formula & symmetry & case & theory & remark & result \\
\hline
amorphous Si$_3$N$_4$ film surface with NH$_2$ and NH site densities of 4.3 and 4.3 nm⁻², respectively & - & bis(ethylcyclopentadienyl)ruthenium adsorbed on a full inhibitor layer of hexafluoroacetylacetone (enol) (bound by Hhfac + NH2* → C5HO2F6* + NH3; 1.7 per nm²), surface cell area 1.16 nm², p = 10 Pa & transition-state theory on HSE06-D3(BJ)//r²SCAN+rVV10 & not checked against measurements; one patch of a glass that a learned potential made; the slab has a lower form; with estimated vibrations & log₁₀ of the equilibrium fractional surface coverage of the undissociated molecule at 250 °C, reactions excluded -9.6 \\
clean W(110) & - & Mo(CO)6 adsorbed on a full inhibitor layer of butylamine (bound by BuNH2 → C4H10N* + ½ H2; 6.1 per nm²), less one molecule per cell,, surface cell area 1.48 nm², p = 10 Pa & transition-state theory on optB88-vdW//r²SCAN+rVV10 & not checked against measurements; it binds more strongly between the inhibitors; rates may be too high at low temperature; with estimated vibrations & log₁₀ of the equilibrium fractional surface coverage of the undissociated molecule at 250 °C, reactions excluded -7.7 \\
reaction Rh(acac)(CO)2(g) + 6 HCOOH(g) → Rh(s) + 13 CO(g) + 13/2 H2(g) + 3 H2O(g) & - & acac: acetylacetonate & rev-vdW-DF2 & this method missed its lab check, putting depositions too far uphill & reaction energy from total electronic energies 14.23 eV; thermodynamic driving force as ΔG of reaction at 200 °C, each gas at 1 bar 1.70 eV; thermodynamic driving force as ΔG of reaction at 300 °C, each gas at 1 bar -0.48 eV; thermodynamic driving force as ΔG of reaction at 400 °C, each gas at 1 bar -2.66 eV \\
wurtzite GaN & - & Ir$_{i}$, total spin moment of 0 μB in the +1 charge state and 1 μB in the 0 charge state & r2SCAN & - & ΔQ (+1/0) 8.87 amu^½ Å; maximum atomic displacement between charge states +1 and 0 0.52 Å \\
isolated slab with 5 metal-atom layers built from bulk P42/nmc Hf$_{0.5}$Zr$_{0.5}$O$_2$ in the (101) orientation & - & indexing cell: 3.6 × 3.6 × 5.2 Å, cation order: alternating Hf/Zr planes, H$_2$O coverage: 3 per 45 Å² cell on each face & one-shot HSE06 on r²SCAN+rVV10 orbitals and geometries & not checked against measurements; it may have no barrier to the lower form; sensitive to the arrangement of H; only metastable; the k-mesh can miss a band edge & IE (higher-E$_{vac}$ face) 7.27 eV; IE (lower-E$_{vac}$ face) 6.97 eV; electron affinity χ on the side with the higher vacuum level 1.04 eV; EA (lower-vacuum-level face) 0.75 eV; calculated E$_{gap}$ (counting any surface states) 6.2 eV \\
reaction cyclo[C(CHC)CHCHCHCH]* → CHCHCHC(CH)CHC* on Ru(0001) precovered with 2.0 CN per nm² & - & 1.02 nm² surface supercell & optB88-vdW//rev-vdW-DF2 & the same calculation in rev-vdW-DF2 missed its lab check on clean surfaces' barriers & E$_{TS}$ − E$_{IS}$, with the adsorbed reactant as initial state 1.06 eV; reverse activation barrier from the adsorbed product 0.45 eV; E$_{TS}$(covered) − E$_{TS}$(clean), both relative to the gas phase -0.01 eV \\
bare monoclinic HfO2(-111) & - & ligand transfer O* + CCl4 → O-CCl3* + Cl*, which hands Cl to a top Hf atom (originally bonded to 6 O), 1.31 nm² cell & r²SCAN+rVV10 & not checked against measurements; the ligand ends on another atom & reaction energy relative to the separated reactants -3.32 eV \\
CH3C adsorbed on Co/Si-terminated CoSi2(110) & - & - & rev-vdW-DF2 & this method missed its lab check & ΔE$_{form}$ (ref. CH$_4$(g) and H$_2$(g)) 1.62 eV \\
amorphous SiO2 with 4.1 OH per nm² & - & band of the bend of OH bonded to Si (the lower in wavenumber of 2 such; one mode per cell) at the reacting site after the step O-H* + SiMe3(NMe2) → O-SiMe2(NMe2)* + CH4, 1.5 nm² cell & r²SCAN+rVV10 & such values missed their lab check in r2SCAN+rVV10; one small patch, and a learned potential made the glass; noisy force constants; the product may have lower forms & harmonic normal-mode frequency 1066 cm^-1 \\
amorphous InGaZnO$_4$ & - & O atom (bonded to 2 In and 1 Ga; 3.46 Å from the defect) at an O vacancy (charge +2; the missing O was bonded to 2 In and 1 Ga; nearest metals Ga at 2.1 Å, In at 2.5 Å, In at 2.5 Å, Ga at 2.6 Å and Ga at 3.3 Å) & HSE06 on r²SCAN geometries & such values missed their lab check; a learned potential made the glass & ¹⁷O quadrupolar coupling constant C_Q 5.84 MHz \\
(111) surface of SrF$_2$ & - & reaction Sr* + 2 F* + Si(CH3)3(OCH3)(g) → Sr vacancy + SrF(OCH3)(g) + SiF(CH3)3(g) at a top Sr atom (originally bonded to 7 F), surface unit cell of 1.29 nm² & rev-vdW-DF2//r²SCAN+rVV10 & r2SCAN+rVV10 missed its lab check on which materials etch & net reaction energy per atom removed 6.41 eV \\
interstitial molecular O$_2$ in amorphous gallium zinc oxide (Ga:Zn = 2:1) & - & site beside a cavity, triplet O$_2$ when q = 0, metal-bonded through only one O, O–Zn bond length 2.49 Å & r2SCAN & a learned potential made the glass; not checked against measurements, and a related check on crystals missed; one site in one model & effective correlation energy U 0.18 eV \\
Ni$_2$Al$_3$ & P$\bar{3}$m1 & random distribution of Al on the Ni sublattice, Ni-site fraction 15%, overall site fraction 6.0/100, no phonons, direction-averaged & LDA + Kubo-Greenwood on PBEsol geometries & not checked against measurements & electrical resistivity in the T → 0 limit 33.0 μΩ·cm; residual resistivity per unit defect concentration 5.5 μΩ cm per % of sites \\
the 180° domain wall on (10-10) in R3c LiNbO3 & - & the X wall, at +3% biaxial strain across the polar axis & r2SCAN & not checked against measurements & domain wall formation energy per unit area 187.3 mJ/m²; domain-wall migration barrier per unit area 19.4 mJ/m²; polarization change from one side of the DW to the other 158.5 μC cm⁻² \\
cyclo[CH(SiH)CHCHCHCH] adsorbed on Ru/Si-terminated CsCl-type RuSi(110) & - & - & optB88-vdW//rev-vdW-DF2 & the same calculation in rev-vdW-DF2 missed its lab check & formation energy w.r.t. SiH$_4$(g) + CH$_4$(g) + H$_2$(g) 4.35 eV \\
the reaction MoO(HCl)(NH)* → MoO(NH)* + HCl* on Mo/N-terminated β-Mo2N(001) & - & - & r²SCAN+rVV10//rev-vdW-DF2 & the same calculation in rev-vdW-DF2 missed its lab check; the barrier may be far too high, as the path may not begin at the reactant's lowest pose; only an estimate, as no saddle converged & E$_{TS}$ − E$_{IS}$, with the adsorbed reactant as initial state 0.98 eV \\
SiCl$_3$I(ads) on Si-terminated WSi$_2$(112), tetragonal phase & - & - & RPBE//rev-vdW-DF2 & the same calculation in rev-vdW-DF2 missed its lab check & adsorption energy, with more negative values meaning stronger binding 0.24 eV; formation energy w.r.t. HCl(g) + SiH$_4$(g) + HI(g) + H$_2$(g) -2.38 eV \\
gaseous Cr(C5H4Me)2 & - & from the crystal with space group P21/c, 4 formula units per primitive cell & rev-vdW-DF2 & - & dipole moment magnitude 1.07 D; d$_{avg}$(Cr–C) 2.151 Å \\
Al/Sc-terminated Al$_3$Sc(111) with adsorbed CO$_2$ & - & - & detailed balance with unit sticking on rev-vdW-DF2 & this method missed its lab check on binding energies & log10 of the desorption rate constant in s⁻¹ at 200 °C 3.9; log10 of the desorption rate constant in s⁻¹ at 300 °C 6.1; log10 of the desorption rate constant in s⁻¹ at 400 °C 7.7 \\
m-HfO$_2$(010) with TiN(001) top and bottom electrodes and 3.7 additional O atoms per nm² & - & O atom (bonded to 4 Hf at 2.05 to 2.22 Å; 2.6 Å from the defect's centre; 4.5 Å into the monoclinic HfO2(010) from the electrode's outer plane) at interstitial O (2.0 Å into the monoclinic HfO2(010) from the electrode's outer plane) in a stack & LAK ΔSCF on r²SCAN geometries & atoms' shifts narrowly missed their lab check; one small model of the interface; includes a wider rearrangement of the stack; the shift's zero is unsure by a few tenths of an eV & O 1s CLS vs. the average BE 3–5.5 Å from the metal in defect-free m-HfO$_2$(010) 0.43 eV \\
a-WO$_3$ with 4.1 OH/nm² (W native oxide model) & - & reaction O-[C3H9Si]* + MoO2Cl2 → O-MoOCl2(O[C3H9Si])* at a full inhibitor layer of (dimethylamino)trimethylsilane (bound by SiMe3(NMe2) + H* → SiC3H9* + C2H7N; 2.7 per nm²), surface cell area 1.46 nm², p = 10 Pa & transition-state theory on rev-vdW-DF2//r²SCAN+rVV10 & not checked against measurements; one patch of a glass that a learned potential made; with estimated vibrations & common logarithm of the forward reaction rate coefficient (per second, from the adsorbed state) at 400 °C -1.7 \\
Si-terminated fluorite NiSi2(111) / about 10 Å of melt-quenched TiN / Si-terminated fluorite NiSi2(111) junction & - & mean of 3 small samples, listed from the bottom up, close-packed rows parallel, the two leads twinned & r²SCAN + Landauer transport & this method missed its lab check on sharp joins of pure metals; a learned potential made the glass & area-normalized resistance 7.60 fΩ m² \\
Ru atom inserted into amorphous Hf$_2$Si$_2$O$_5$N$_2$ & - & ε$_F$ = E$_g$/2, referenced to the VBM & PBEsol on r²SCAN geometries & not checked against measurements; a learned potential made the glass & most stable charge state 0.00 e \\
Co(tmeda)(C2H5)Cl adsorbed on Co(0001) & - & tmeda: tetramethylethylenediamine & r²SCAN+rVV10//rev-vdW-DF2 & the same calculation in rev-vdW-DF2 missed its lab check; some starts fell apart, so it may be short-lived & energy of formation from Co(s), CH$_4$(g), NH$_3$(g), HCl(g) and H$_2$(g) 5.49 eV \\
clean Ag(111) & - & ordered monolayer of the thiol C18H38S (R-SH → RS* + ½ H2, R = octadecyl), molecules packed at 5.56 per nm², 2 to a cell & BEEF-vdW on rev-vdW-DF2 geometries & this kind of calculation missed its lab check; without the metal adatoms that real thiolates bind; such changes were mostly too negative & change in work function after coating (Δφ) -0.69 eV \\
interstitial O in amorphous In-Ga-Zn oxide (In:Ga:Zn = 1:1:4) & - & at a site where it rests at charge 0 as a peroxide ion, with O bonded to Zn at 1.94 Å, Zn at 2.02 Å, Zn at 2.26 Å, and O bonded to In at 2.11 Å, In at 2.19 Å, Fermi level at the conduction band minimum, against ½O2 & DD-PBE0 & a learned potential made the glass; not checked against measurements, and a related check on crystals missed; a single hole may be bound too weakly; one site in one model & energy of formation for charge state -1 0.41 eV \\
gaseous NI3 & - & - & PBE0-D3(BJ) & - & interatomic distance between the central nitrogen atom and the iodine atom of the ligand 2.088 Å; intrinsic atomic orbital (IAO) charge of the central N atom -0.69 e; Q$_{Bader}$ of the central N -0.89 e \\
•N=Si2 center near the interface of Si$_3$N$_4$ on Si(001) & - & 0.1 angstroms inside the Si$_3$N$_4$ (amorphous) from interface 2 & TASK & one site in one model; the same calculation in HSE06 missed its lab check & disproportionation energy U_eff for 2 D^q → D^(q+1) + D^(q−1), q = 0 1.87 eV \\
gaseous Ni(CO)2(py) & - & name: dicarbonyl(pyridine)nickel & binary-encounter-Bethe (BEB) theory on Hartree-Fock orbitals with an ωB97M-V threshold & not checked against measurements; its ionization threshold is unsure; Hartree-Fock's electronic state may differ from DFT's & ionization rate constant K$_{iz}$ for Maxwellian electrons at T$_e$ = 2 eV 6e-16 m³/s; ionization rate constant K$_{iz}$ for Maxwellian electrons at T$_e$ = 3 eV 3.6e-15 m³/s; ionization rate constant K$_{iz}$ for Maxwellian electrons at T$_e$ = 5 eV 2.1e-14 m³/s; ionization rate constant K$_{iz}$ for Maxwellian electrons at T$_e$ = 10 eV 1.1e-13 m³/s \\
gas-phase reaction Sn(nPr)Cl3 → SnCl3 + nPr & - & - & PBE0-D3(BJ) & - & interatomic distance from tin to the carbon atom of the leaving ligand in the reactant 2.136 Å; Σ(Wiberg-Mayer bond orders) to the leaving ligand 0.84; relaxed force constant of the dissociating bond 203 N/m; q$_{Bader}$(leaving ligand) in the reactant -0.19 e; electronic bond dissociation energy without fragment relaxation 303 kJ/mol \\
Cl-covered Si(001)-2×1, with one P atom just under the site & - & reaction H(g) + Cl* → HCl(g) (abstraction by a radical) at a surface Si atom, 2.36 nm² cell & r²SCAN+rVV10 & not checked against measurements & binding energy before reaction (negative if bound) -0.07 eV; E$_{rxn}$ (separated products vs. separated reactants) -1.26 eV; product-complex energy relative to the separated reactants (products adsorbed, not yet desorbed) -1.38 eV; energy needed to release the adsorbed product into the gas phase 0.12 eV \\
H$_2$SO$_4$-mediated In–As bond scission in the InAs model cluster In(OH)$_2$(H$_2$O)-AsH$_2$ in water & - & 1 M pre-complexed etchant, +3 explicit H2O, new metal-ligand bond forms first & PBE0-D3(BJ)/SMD//B3LYP-D4 & this method missed its lab check; no saddle was found, so a constrained structure stands in for it; includes the metal's uptake of water; the metal may hold too few waters & fourth transition-state free energy with respect to infinitely separated reactants (indium–arsenic bond cleavage, 25 °C) 0.9 kJ/mol \\